First-principles data

When W2CoYO8 (P2) is calculated with r2SCAN+U (remark: the magnetic order is undecided), the largest atomic moment is 2.57 μB, the magnetisation is 0.00 T and the lead of parallel spins over the best other order is -44 meV per magnetic atom.
When Al2GaMn (I4/mmm) is calculated with r2SCAN, the largest atomic moment is 3.19 μB, the magnetisation is 0.00 T, the size of the spin polarisation at Fermi level is 0.00 % and the lead of parallel spins over the best other order is -95 meV per magnetic atom.
We ran r2SCAN+U on Bi2VO5 (Ama2) (remark: the magnetic order is undecided) and found that its largest atomic moment is 0.74 μB and its magnetisation is 0.10 T.
We ran r2SCAN on ordered Hf0.25Ti0.75 (P6/mmm) and found that its largest atomic moment is 0.73 μB, its magnetisation is 0.00 T, its size of the spin polarisation at Fermi level is 0.00 % and its lead of parallel spins over the best other order is -13 meV per magnetic atom.
When IrNiLaO6 (P1) is calculated with r2SCAN (remark: the magnetic order is undecided), the largest atomic moment is 1.58 μB, the magnetisation is 0.00 T and the size of the spin polarisation at Fermi level is 0.00 %.
Measurements on Mn2YO5 (phase not stated) find an ordered moment of 2.78 μB (for Mn, 4.2 K, Mn4+ site, helical order, neutron diffraction). When mullite-type Mn2YO5 is calculated with r2SCAN+U, the largest atomic moment is 3.27 μB, the magnetisation is 0.00 T and the lead of parallel spins over the best other order is -7 meV per magnetic atom.
When FeZrSbO6 (P42nm) is calculated with r2SCAN+U, the largest atomic moment is 4.06 μB, the magnetisation is 0.00 T and the lead of parallel spins over the best other order is -9 meV per magnetic atom.
We ran r2SCAN on NbMn2NiAs2 (Pmc21) and found that its largest atomic moment is 3.81 μB, its magnetisation is 0.00 T, its size of the spin polarisation at Fermi level is 0.00 % and its lead of parallel spins over the best other order is -33 meV per magnetic atom.